Calculated properties

1. B3GaP4 (P3m1): DFT (LDA) (remark: without LO-TO splitting) maximum zone-center phonon frequency (no LO-TO splitting) 763 1/cm